Computed values

oxygen vacancy near the Si2N2O/Si(001) interface, 0.5 Å deep in amorphous Si2N2O measured from interface 2, site bonded to 2 Si atoms, Fermi level at the VBM of Si, O2 molecules as reservoir by HSE06 (remark: one site in one model; not checked against measurements) → E^f (q = 0) 3.78 eV
SiI2N(C(CH3)(NCH3))(CH3) on Ni/Si-terminated NiSi(111) by rev-vdW-DF2 (remark: some starts fell apart, so it may be short-lived) → shortest N-Si distance (adsorbate N, surface Si) 1.93 Å, shortest C-Si distance (adsorbate C, surface Si) 1.99 Å, shortest Si-Ni distance (adsorbate Si, surface Ni) 2.20 Å, max. C-N bond length (adsorbate) 1.62 Å, carbon–carbon bond length in the adsorbate 1.52 Å, d(N–Si) in the adsorbate 1.75 Å
Al3Sc thermal ALD on Al/Sc-terminated Al3Sc(111) using ScI3 followed by Al(CH3CH(CH2)CH3)3, doses: 10 Pa for 2 s then 100 Pa for 10 s, with 5 s purges by a mean-field microkinetic model on r²SCAN+rVV10//rev-vdW-DF2 (worse than guessing on published processes) (remark: this model missed its lab check; the cycles deposit an excess of the co-reactant's metal, with solid Al4C3 favoured; the co-reactant alone keeps depositing its own metal) → net GPC (Al, 200 °C) 3.5 atoms/nm², net GPC (Sc, 200 °C) 0.035 atoms/nm²
perovskite CaZrO3, (110) film at +2% biaxial strain, space group Pnma, pseudocubic axes a ≤ b, single domain at 0 K and fixed strain by PBEsol (remark: not checked against measurements) → minimum eigenvalue of the total (electronic + ionic) dielectric tensor 31.0, intermediate principal static relative permittivity 32.4, static dielectric constant κ along the highest-permittivity principal axis 98.0
ZrCl4 on GaN(0001) where each top Ga atom carries either OH (three in four) or H2O (one in four), undissociated, 0.95 molecules/nm² by ωB97M-V//r²SCAN+rVV10 (remark: not checked against measurements; partly dissociated, with a bond stretched by over 18%; the slab has an unscreened polarization field; the surface is metastable, as it has a lower form; at best metastable, as a reacted form is lower in r2SCAN+rVV10) → E_slab+ads − E_slab − E_ads,free -2.00 eV
wurtzite Zn0.67Mg0.33O(0001) film sandwiched between Ti-terminated TiN(111) electrodes under short-circuit conditions, t = 8 cation layers, cation-ordered alloy (minority species in zigzag chains), TiN (B1) strained to lattice-match the film, monodomain state by PBEsol with a finer k-mesh on r²SCAN+rVV10 geometries (remark: the same calculation in r2SCAN+rVV10 missed its lab check; the electrode is strained by up to 6.1%; an interface reacted; carriers spilled into the film in r2SCAN+rVV10, so barriers and fields reflect a pinned band edge, not the interface; includes any change in the interface's bonding) → Δφ_Bn on switching P from pointing toward the electrode to pointing away from it -1.31 eV
pristine AlN(10-10), Cl atom (bonded to Al of the surface) of reacted SiH2Cl2 (split into ClH2Si (on Al and N) and Cl (on Al)), surface coverage 1.08 nm⁻² by PBEsol ΔSCF on r²SCAN+rVV10 geometries (remark: its lab check passed, but had no case like this; other products may be lower) → binding energy E_b of the chlorine 2p3/2 level with respect to the vacuum level of the surface without adsorbates (calibrated to one measured line) 204.22 eV
amorphous mixed oxide of indium, gallium and zinc in the atomic proportions 5:1:3, Zn atom (with a share of the trapped electrons; neighbours O at 1.95, 1.98 and 2.11 Å; nearest metal Ga at 2.38 Å; 1.71 Å from the defect) at an O vacancy (charge 0; the missing O was bonded to 2 In, 1 Ga and 1 Zn; nearest metals Ga at 1.7 Å, Zn at 1.7 Å, In at 2.5 Å, In at 3.0 Å and Ga at 3.5 Å) by HSE06 ΔSCF on r²SCAN geometries (remark: not checked against measurements; a learned potential made the glass) → Zn 2p core-level shift (CLS) from the mean Zn binding energy in the pristine film -0.21 eV
splitting of SiH3CH3* into CH3* and SiH3* on the silicon-terminated (021) face of ZrSi2 (c the shortest axis, b the longest) by harmonic transition-state theory on optB88-vdW//rev-vdW-DF2 (remark: the same calculation in rev-vdW-DF2 missed its lab check on barriers) → log10 of the forward rate coefficient in s⁻¹ at 200 °C -0.1, log10 of the forward rate coefficient in s⁻¹ at 300 °C 1.9, log10 of the forward rate coefficient in s⁻¹ at 400 °C 3.3, log10 of the backward rate constant in site⁻¹ s⁻¹ at 300 °C and unit coverages -7.5, common logarithm of the reaction probability per molecule striking the surface from the gas at 300 °C -9.5
Ru(0001) (clean surface), C atom (bonded to 3 H and C; one of 2 alike) of intact adsorbed AlMe2(OiPr), surface coverage 0.99 nm⁻² by r²SCAN ΔSCF on r²SCAN+rVV10 geometries (remark: not checked against measurements; at best metastable, as a reacted form is lower) → core-level C 1s binding-energy shift (relative to C bonded to 3 H and C in gaseous AlMe2(OiPr), after adding the adsorbate-free surface's work function) -0.49 eV, initial-state part of the C 1s shift (relative to C bonded to 3 H and C in gaseous AlMe2(OiPr), after adding the adsorbate-free surface's work function) 1.41 eV, final-state (screening) part of the C 1s shift (relative to C bonded to 3 H and C in gaseous AlMe2(OiPr), after adding the adsorbate-free surface's work function) -1.90 eV
non-crystalline Ni2Al3, quenched from the melt, no thermal motion by LDA + Kubo-Greenwood on PBEsol geometries (remark: the same calculation in r2SCAN missed its lab check on glasses; a learned potential made the glass) → residual resistivity ρ_0 106 micro-ohm cm
the gas-phase reaction AsH2(NEt2) → AsH2(NHEt) + C2H4 by transition-state theory on r²SCAN-D4//PBE0-D3(BJ) (remark: not checked against measurements) → log10 of the high-pressure-limit rate constant in s⁻¹ at 200 °C -14.6, log10 of the high-pressure-limit rate constant in s⁻¹ at 300 °C -9.7, log10 of the high-pressure-limit rate constant in s⁻¹ at 400 °C -6.2